First-principles data

When a Zn atom (bonded to 4 O; 3.64 Å from the defect) at an O vacancy holding one H (charge +1; as H on metal; the missing O was bonded to 1 Ga and 2 Zn; nearest metals Ga at 1.7 Å, Zn at 1.8 Å, Zn at 2.4 Å, Zn at 3.3 Å and Zn at 3.4 Å) in a-InGaZnO4 (low density, 5.53 g/cc) is calculated with DFT (r2SCAN) (remark: not checked against measurements; a learned potential made the glass; without the cell's charged background, about 0.2 eV higher per unit of positive charge; with the core hole its sign may differ), the ΔEB(Zn 1s, initial state) with respect to the pristine-film Zn average is 0.22 eV and the Zn 1s BE shift (initial state only, same atom, defective minus pristine) is -0.12 eV.